DFT results

compound & symmetry & system & theory & remark & result \\
\hline
Cu3 S2 Ta1 Te2 & Cmm2, no. 35 & ε_[010] = -3%, uniaxial & PBEsol & without LO-TO splitting & highest Γ-point phonon frequency 402 1/cm \\
Mo2 Se5 Te3 Ti2 & P3m1, no. 156 & +3% isotropic strain within the (0001) plane & r2SCAN+rVV10 & - & lattice constant a 3.583 Å; length of lattice vector c 26.36 Å; density 6.038 g cm⁻³; average nearest-neighbour interatomic distance 2.622 Å; smallest first-neighbour distance of molybdenum 2.582 Å; distance from molybdenum to the furthest atom in its first coordination sphere 2.742 Å \\
gallium antimonate (GaSbO$_{4}$) & C2/m, no. 12 & - & HSE06 & - & calculated E$_{g}$ (direct) 3.449 eV \\
Li2 Na2 O4 Zr1 & C2/m, no. 12 & - & PBEsol & - & bulk modulus B$_{0}$ 71 GPa \\
Ag1 Ga1 Mg2 S4 & I$\bar{4}$2m, no. 121 & - & LDA & - & mean atomic volume 21 Å3/atom \\
PdInSb & P4/nmm & - & AM05 & - & E$_{form}$ -0.3 eV/atom \\
Ba2CaSrNb2O9 & P-3m1 & - & AM05 & doubtful & harmonic average of the effective mass of holes over crystal directions 1.880 m_e \\
Cs1 Mg4 P3 & P4/mmm, no. 123 & - & r2SCAN & - & harmonic average of the effective mass of holes over crystal directions 1.177 m_e \\
Ni3 Si1 Zn2 & R$\bar{3}$m, no. 166 & - & r2SCAN+rVV10 & - & mean atomic volume 12 Å3/atom \\
InGaAl4N6 & P3m1 & - & PBEsol & - & lowest zone-center optical phonon frequency (negative if imaginary) 68.98 1/cm; relative permittivity ε$_{r}$ (electronic contribution, averaged over directions) 5.333; isotropic average of the lattice thermal conductivity tensor at 300 K 91.10 W/m-K; lattice thermal conductivity κ$_{⊥}$ (normal to c) at 300 K 119.8 W/m-K; average lattice thermal conductivity of the isotopically pure crystal at 300 K 93.32 W/m-K; n$_{∞}$ (orientational average) 2.309 \\
Hf1 In4 Ta1 & P4/mmm, no. 123 & +2% biaxial (001) strain at constant perpendicular cell length & MACE-MPA-0 (machine-learned potential) & - & lowest zone-center optical phonon frequency (negative if imaginary) 51.41 1/cm \\
Cu2ZnGeTe4 & I-4 & -0.5% biaxial strain in the (001) plane & r2SCAN & without LO-TO splitting & highest Γ-point phonon frequency 216 1/cm \\
Ga2 Pt1 Sr1 & R$\bar{3}$m, no. 166 & - & PET-OMat-S (machine-learned potential) & - & lowest zone-center optical phonon frequency (negative if imaginary) 56.03 1/cm \\
scandium monogermanide (ScGe) & Pnma, no. 62 & - & SevenNet-l3i5 (machine-learned potential) & - & E$_{form}$ -0.8 eV/atom \\
Be3 Se5 Te1 Zn3 & P3m1, no. 156 & - & PBEsol & - & mean atomic volume 20 Å3/atom \\
F6 Fe1 Fr1 & R$\bar{3}$m, no. 166 & - & PBEsol & - & E$_{form}$ -2.2 eV/atom \\
Ag1 Ba2 P1 & R$\bar{3}$m, no. 166 & - & TPSSh & - & mean atomic volume 39 Å3/atom \\
CaV2O6 & C2/m & +1% uniaxial strain along [001], other dimensions held & HSE06 & - & calculated band-gap energy 4.5 eV \\
Al4 As2 Ga1 Sb3 & R3m, no. 160 & - & HISS+SOC & - & calculated E$_{g}$ (direct) 0.599 eV \\
Mg3 Rh4 Zr1 & R$\bar{3}$m, no. 166 & - & HSE06 & - & density of states within about 0.2 eV of the Fermi energy 0.316 states/eV per atom \\
Ag1 Ba1 Bi1 & P6$_{3}$/mmc, no. 194 & - & GAM & without LO-TO splitting & highest Γ-point phonon frequency 98 1/cm \\
BaYF5 & P4/mmm & -2.25% biaxial strain in the (001) plane, other dimensions held & r2SCAN & - & static ε$_{r}$ 10 \\
Mo4 Ti1 & R$\bar{3}$m, no. 166 & fixed CrMo$_{4}$ cell & PET-OMat-S (machine-learned potential) & without LO-TO splitting & highest Γ-point phonon frequency 293 1/cm \\
BaAl2Ga2 & I4/mmm & - & LDA & - & density of states within about 0.2 eV of the Fermi energy 0.249 states/eV per atom \\